Simulation summary

wurtzite GaN (space group P6_3mc, hexagonal), tantalum interstitial (Ta_{i}), net spin 0 μB at charge +5 and 1 μB at charge +4 by hybrid DFT (HSE06) (remark: the same atoms are lower as another defect; an unsure charge correction) → mass-weighted displacement ΔQ between the charge states (+5/+4) 2.71 amu^½ Å, largest displacement of an atom between the charge states (+5/+4) 0.15 Å
diamond cubic Si (space group Fd-3m), Ge on Si's site next to Te on Si's site, net spin 0 μB at charge +2 and 1 μB at charge +1 by hybrid DFT (HSE06) → mass-weighted displacement ΔQ between the charge states (+2/+1) 0.45 amu^½ Å, largest displacement of an atom between the charge states (+2/+1) 0.03 Å
monoclinic HfO2 (space group P21/c), Ba on Hf's site next to F on O's site, on the O site with 3 Hf neighbours at a mean 2.08 Å, net spin 1 μB at charge +2 and 0 μB at charge +1 by HISS → mass-weighted displacement ΔQ between the charge states (+2/+1) 3.78 amu^½ Å, largest displacement of an atom between the charge states (+2/+1) 0.21 Å
wurtzite AlN (space group P6_3mc, hexagonal), zinc–vacancy complex (Zn_{Al}–V_{Al}), net spin 2 μB at charge 0 and 3 μB at charge -1 by DFT (r2SCAN) (remark: the spin is unsure; may be a broken-symmetry spin state) → mass-weighted displacement ΔQ between the charge states (0/-1) 0.82 amu^½ Å, largest displacement of an atom between the charge states (0/-1) 0.07 Å
HfZrO4 (space group Pc), Al on Zr's site next to interstitial H, net spin 1 μB at charge +1 and 0 μB at charge 0 by HISS (remark: the same atoms are lower as another defect) → mass-weighted displacement ΔQ between the charge states (+1/0) 3.13 amu^½ Å, largest displacement of an atom between the charge states (+1/0) 0.26 Å
quartz (SiO2) (space group P3_221, trigonal), vacancy–hydrogen complex (V_{Si}–H_{i}), net spin 1 μB at charge 0 and 0 μB at charge -1, in a metastable form at charge -1 by DD-r2SCAN → mass-weighted displacement ΔQ between the charge states (0/-1) 6.80 amu^½ Å, largest displacement of an atom between the charge states (0/-1) 1.03 Å
corundum (Al2O3), carbon–vacancy complex (C_{O}–V_{O}), net spin 0 μB at charge 0 and 1 μB at charge -1 by HISS → mass-weighted displacement ΔQ between the charge states (0/-1) 2.05 amu^½ Å, largest displacement of an atom between the charge states (0/-1) 0.21 Å
4H-SiC, phosphorus–vacancy complex (P_{Si}–V_{Si}), on the hexagonal site of Si and the quasi-cubic site of Si, net spin 1 μB at charge -2 and 0 μB at charge -3 by HISS → mass-weighted displacement ΔQ between the charge states (-2/-3) 0.77 amu^½ Å, largest displacement of an atom between the charge states (-2/-3) 0.07 Å